First-principles data

compound  system  functional  formation enthalpy [eV]
beta-germanium diselenide  V_Ge^0, lattice site 4e, (x, y, z) = (0.17, 0.15, 0.28), at the Ge-rich chemical potential  r2SCAN+rVV10  1.71